DFT results

Task: estimate the r2SCAN meta-GGA result for BrH₄ILi₂O₂ in Pmm2 (+1% uniaxial strain along [001]).
Answer: lowest optical phonon at the zone centre (negative if imaginary) 37.38 cm⁻¹, mean electronic relative permittivity 2.976 and long-wavelength refractive index (mean over directions) 1.725

Task: estimate the DFT (PBEsol) result for In₆Zr in Fm3̄m.
Answer: lowest optical phonon at the zone centre (negative if imaginary) 15.53 cm⁻¹, electron-phonon coupling constant λ 0.979 and electrons' mean free path at 300 K 4.137 nm

Q: What does DFT (PBEsol) give for Br₂Cs₃N₆Rb in P4 (on the lattice of Cs3RbN6I2)?
A: The lowest optical phonon at the zone centre (negative if imaginary) is 29.14 cm⁻¹, the mean electronic relative permittivity is 2.742, the long-wavelength refractive index (mean over directions) is 1.656 and the birefringence (extraordinary less ordinary index) is -0.104.

Task: estimate the PET-OMAD-S (machine-learned potential) result for Nb₈Ni₃Ru in C2/m.
Answer: lowest optical phonon at the zone centre (negative if imaginary) 72.23 cm⁻¹

Q: What does rVV10 give for Mg₆S₅Te in Cm?
A: The lowest optical phonon at the zone centre (negative if imaginary) is 81.82 cm⁻¹.

Task: estimate the PBEsol+D3(BJ) result for AgCaCsH₄ in I4mm.
Answer: lowest optical phonon at the zone centre (negative if imaginary) -636.7 cm⁻¹, mean electronic relative permittivity 6.013 and long-wavelength refractive index (mean over directions) 2.452

Q: What does DFT (PBEsol) give for Al₃CuRu₂ in Cmmm (on the lattice of Ru2AuAl3)?
A: The lowest optical phonon at the zone centre (negative if imaginary) is 119.6 cm⁻¹.

Task: estimate the r2SCAN meta-GGA result for CrV₃ in P4/mmm (on the lattice of Ta3Cr) (remark: doubtful).
Answer: lowest optical phonon at the zone centre (negative if imaginary) 142.8 cm⁻¹

Q: What does r2SCAN+D3(BJ) give for Br₂Cl₆I₃Sb in P1̄ (at 6 GPa)?
A: The lowest optical phonon at the zone centre (negative if imaginary) is 64.35 cm⁻¹.

Task: estimate the HSE06 hybrid DFT result for LaPdZnGe2 in I-4m2.
Answer: lowest optical phonon at the zone centre (negative if imaginary) 47.75 cm⁻¹

Q: What does r2SCAN meta-GGA give for RhW in Pmma (remark: doubtful: differences from other cells or methods may come from unequal k-meshes, smearings or other settings)?
A: The lowest optical phonon at the zone centre (negative if imaginary) is 73.04 cm⁻¹.

Q: What does rigid-ion Morse (force field) give for Mg3ZnTi2O8 in R-3m?
A: The lowest optical phonon at the zone centre (negative if imaginary) is 165.4 cm⁻¹.

Q: What does DFT (PBEsol) give for stannite CdCu₂SiTe₄ in I4̄2m (+3% biaxial strain in the (110) plane)?
A: The lowest optical phonon at the zone centre (negative if imaginary) is 44.48 cm⁻¹.

Q: What does PET-MAD-S 1.6 (machine-learned potential) give for BaF₂Sr in R3̄m?
A: The lowest optical phonon at the zone centre (negative if imaginary) is 75.80 cm⁻¹.

Q: What does PET-MAD-S 1.6+D3(BJ) (machine-learned potential) give for AlAs₆In₅ in P3m1 (-2.25% uniaxial strain along [1-100], other dimensions held)?
A: The lowest optical phonon at the zone centre (negative if imaginary) is 28.16 cm⁻¹.

Q: What does DFT (PBEsol) give for chalcopyrite AgInS₂ in I4̄2d (+1% uniaxial strain along [100])?
A: The lowest optical phonon at the zone centre (negative if imaginary) is 33.13 cm⁻¹.

Task: estimate the HSE06 hybrid DFT result for BeCd₂Te₄Zn in R3m (+3% biaxial strain in the (0001) plane, other dimensions held).
Answer: lowest optical phonon at the zone centre (negative if imaginary) 29.48 cm⁻¹

Task: estimate the r2SCAN meta-GGA result for stannite-type Cu₂GeSe₄Zn (-2% biaxial strain in the (001) plane).
Answer: lowest optical phonon at the zone centre (negative if imaginary) 61.54 cm⁻¹

Task: estimate the DFT-LDA result for rock-salt TiC in Fm-3m (+1.5% uniaxial strain along [110], other dimensions held).
Answer: lowest optical phonon at the zone centre (negative if imaginary) 523.9 cm⁻¹

Task: estimate the HSE06 hybrid DFT result for Cd₃Hg₂MgS₆ in P3m1 (+0.8% uniaxial strain along [11-20]).
Answer: lowest optical phonon at the zone centre (negative if imaginary) 23.68 cm⁻¹

Q: What does MACE-MPA-0 (machine-learned potential) give for Al₂BGa₂N₅ in Imm2?
A: The lowest optical phonon at the zone centre (negative if imaginary) is 101.3 cm⁻¹.

Q: What does r2SCAN+D3(BJ) give for stibnite S₃Sb₂ in Pnma (+3% biaxial strain in the (001) plane)?
A: The lowest optical phonon at the zone centre (negative if imaginary) is 14.91 cm⁻¹.

Q: What does DFT (PBEsol) give for NbPt₂ in Immm (+1.6% biaxial strain in the (001) plane, other dimensions held)?
A: The lowest optical phonon at the zone centre (negative if imaginary) is 97.84 cm⁻¹.

Task: estimate the DFT (PBEsol) result for Li2YO6I in R-3 (at 4 GPa).
Answer: lowest optical phonon at the zone centre (negative if imaginary) 159.7 cm⁻¹, mean electronic relative permittivity 3.728, long-wavelength refractive index (mean over directions) 1.931 and birefringence (extraordinary less ordinary index) 0.030

Q: What does r2SCAN meta-GGA give for AgCuHgSnS4 in I-4 (+1% biaxial strain in the (100) plane)?
A: The lowest optical phonon at the zone centre (negative if imaginary) is 32.22 cm⁻¹.

Q: What does r2SCAN meta-GGA give for Na4AuIBrCl in P2/m (+0.8% uniaxial strain along [001])?
A: The lowest optical phonon at the zone centre (negative if imaginary) is 37.28 cm⁻¹, the mean electronic relative permittivity is 3.456 and the long-wavelength refractive index (mean over directions) is 1.859.

Q: What does r2SCAN meta-GGA give for Br₃LiSn in P2₁/m?
A: The lowest optical phonon at the zone centre (negative if imaginary) is 26.27 cm⁻¹, the mean electronic relative permittivity is 3.852 and the long-wavelength refractive index (mean over directions) is 1.963.

Q: What does HISS give for AgY₃Zn₂ in P4/mmm?
A: The lowest optical phonon at the zone centre (negative if imaginary) is 77.23 cm⁻¹.

Task: estimate the HSE06 hybrid DFT result for HNaTe in P2₁/m (remark: doubtful: two programs disagree under PBEsol).
Answer: lowest optical phonon at the zone centre (negative if imaginary) 34.10 cm⁻¹

Q: What does CHGNet 0.3.0 (machine-learned potential) give for HgLaMg₂P₃ in P6₃/mmc (-1.2% uniaxial strain along [11-20])?
A: The lowest optical phonon at the zone centre (negative if imaginary) is 19.66 cm⁻¹.

Q: What does SevenNet-l3i5 (machine-learned potential) give for MgPbSe₆Sn₄ in P2/m (+2.4% shear strain between [001] and [010])?
A: The lowest optical phonon at the zone centre (negative if imaginary) is -32.67 cm⁻¹.

Task: estimate the r2SCAN+D4 result for alpha-CaF₂ (+2% uniaxial strain along [110], other dimensions held).
Answer: lowest optical phonon at the zone centre (negative if imaginary) 242.0 cm⁻¹, mean electronic relative permittivity 2.183 and long-wavelength refractive index (mean over directions) 1.477
Experimentally, unstrained CaF2 (fluorite, Fm-3m) has an electronic permittivity of 2.06 (at optical frequencies) and a refractive index of 1.434 (visible light).